First-principles data

At the LDA level, IrCu6Al (R-3m) shows a crystallographic density Dx of 10.60 g cm⁻³, a mean distance to the closest neighbouring atom of 2.450 angstrom, an a of 4.041 angstrom, a cell parameter along the c axis of 19.97 angstrom and an average Ir-site bond length (14 nearest neighbors) of 2.649 angstrom.
At the LDA level, TiVSi4 (#22) shows a crystallographic density Dx of 4.535 g cm⁻³, a mean distance to the closest neighbouring atom of 2.472 angstrom, an a of 4.628 angstrom, a lattice parameter b of 7.999 angstrom, a cell parameter along the c axis of 8.354 angstrom and an average V-site bond length (10 nearest neighbors) of 2.597 angstrom.